Simulation summary

## HgMgGe2As4 (I-4, No. 82), -1.2% [001] uniaxial strain
r2SCAN results
E(ε) − E(0): 0.517 meV per atom
uniaxial stress (tension positive): -0.543 GPa